Simulation summary

Task: estimate the RPBE on rescaled rev-vdW-DF2 geometries result for subsurface F_i beneath Al/Co-terminated CoAl(110) (3 F adatoms per cell (4.4 nm⁻²), the most weakly bound one moved to its preferred site between 2.15 and 4.3 Å deep while the rest remain adsorbed) (remark: the same calculation in rev-vdW-DF2 missed its lab check on pure metals; metastable, as a structure with a displaced host atom lies over 1 eV lower).
Answer: energy relative to the F adatom 4.57 eV

Q: What does PBEsol on r²SCAN+rVV10 geometries give for a parallel-plate capacitor of wurtzite-type Al<sub>0.67</sub>Sc<sub>0.33</sub>N(0001) with both Mo(110) plates grounded (8 cation planes thick, ordered alloy with zigzag chains of the rarer cation, bcc Mo strained to fit the film, abrupt single-domain model, with Al in place of all the outermost cations at its top interface, polarized toward the top interface) (remark: not checked against measurements)?
A: The through-thickness electric field in the film (positive along P, negative against it) is 2.2 MV/cm.

Q: What does PBEsol on HSE06 geometries give for the (Ta<sub>Zr</sub> + Cl<sub>O</sub>) complex in baddeleyite (ZrO<sub>2</sub>) (charge -1, spin 1/2, on the O site with 3 Zr at a mean 2.09 Å, about C1 symmetry, nucleus: O with 3 Zr at 2.12 to 2.18 Å and 1 Ta at 2.19 Å, 2.19 Å from the atom with the most spin) (remark: this charge is never the stable one)?
A: The isotropic part of the ¹⁷O hyperfine tensor is -1.08 MHz, the electron–nuclear dipolar coupling constant T for ¹⁷O (A∥ = A<sub>iso</sub> + 2T) is -5.47 MHz, the ¹⁷O quadrupole coupling constant is -0.93 MHz and the Voronoi spin population of the atom is 0.053 electrons.

Q: What does rev-vdW-DF2 give for the sublimation La2(OtBu)2(C5H5)4(s) → La2(OtBu)2(C5H5)4(g) (molecular crystal, space group P21/c, 2 formula units per primitive cell, hypothetical packing copied from the Er analogue) (remark: this method missed its lab check on differences between like compounds; this functional's sublimation energies depend on the pseudopotentials)?
A: The static energy of sublimation ΔE<sub>sub</sub>, phonons and molecular vibrations excluded is 172.0 kJ mol⁻¹, the enthalpy of sublimation at 298 K is 167.1 kJ mol⁻¹, the E(unrelaxed isolated molecule) − E(crystal per molecule) is 177.3 kJ mol⁻¹ and the intramolecular energy change on going from the crystal conformation to the relaxed gas-phase conformation is -5.4 kJ mol⁻¹.

Q: What does DFT (PBEsol) give for In ad-cluster of 2 atoms on Rh(111) (most stable configuration found, no reaction with the surface) (remark: the same calculation in r2SCAN+rVV10 missed its lab check)?
A: The E<sub>b</sub>/n relative to isolated adatoms (positive = attractive) is 0.03 eV, the adatom detachment energy (one atom, final state an isolated adatom) is 0.06 eV and the E<sub>b</sub>/n relative to isolated gas-phase atoms (positive = bound) is 3.73 eV.

Q: What does DD-RSH-CAM give for the Ni<sub>i</sub> defect in zincblende CdS (remark: a lower state may be missing; a further charge may be stable; this method missed its lab check)?
A: The maximum stable charge state is 2 e and the lower limit of the stable charge states is 0.00 e.

Q: What does DFT (r2SCAN) give for GaNi(111) (Pm-3m, no. 221) (Ga termination, Ni site 0.87 Å deeper than the outermost atom, 16.6 Å slab with Ni-terminated back face, cleaved at a 0.83 Å interplanar gap, geometry optimized with 1×1 periodicity)?
A: The z − z<sub>bulk</sub> (z along the outward surface normal) is -0.04 angstrom, the lateral displacement relative to the bulk-terminated position is 0.00 angstrom, the Bader effective charge Q is -0.45 e and the shortest Ni-Ga interatomic distance is 2.435 angstrom.

Task: estimate the RPBE result for TaN (P-62m, no. 189) (ε phase, uniaxial tension along [0001], other stresses relaxed) (remark: past the first instability in r2SCAN).
Answer: tensile Cauchy stress σ at a strain of 20% 59.1 GPa, tensile Cauchy stress σ at a strain of 22.5% 62.3 GPa, tensile Cauchy stress σ at a strain of 25% 65.1 GPa, tensile Cauchy stress σ at a strain of 27.5% 67.3 GPa, tensile Cauchy stress σ at a strain of 30% 68.9 GPa and tensile Cauchy stress σ at a strain of 32.5% 69.2 GPa